AuKLu₂O₄ in P3̄m1, #164 by r2SCAN+rVV10, fully quasi-harmonic => direction-averaged CLTE at 300 K (full QHA with r2SCAN) 8.3 10⁻⁶/K
GdBiSc2O6 in Pmn21 by r2SCAN => direction-averaged CLTE at 300 K (full QHA with r2SCAN) 7.8 10⁻⁶/K, absolute ratio of negative- to positive-Grüneisen mode contributions to thermal expansion at 300 K, calculated with r²SCAN 0.0 %
Sr2NiSiO5 in P4/mmm by r2SCAN => direction-averaged CLTE at 300 K (full QHA with r2SCAN) 11.2 10⁻⁶/K, fraction of the positive thermal expansion cancelled by negative-Grüneisen phonons at 300 K (r2SCAN) 0.0 %
ordered Y₃BiSe₂.₅S₃.₅ in Pm, #6 by r2SCAN+D4 => direction-averaged CLTE at 300 K (full QHA with r2SCAN) 9.6 10⁻⁶/K, fraction of the positive thermal expansion cancelled by negative-Grüneisen phonons at 300 K (r2SCAN) 4 %
BiRhTb in P6₃mc, #186 by r2SCAN => direction-averaged CLTE at 300 K (full QHA with r2SCAN) 14.8 10⁻⁶/K, absolute ratio of negative- to positive-Grüneisen mode contributions to thermal expansion at 300 K, calculated with r²SCAN 0.0 %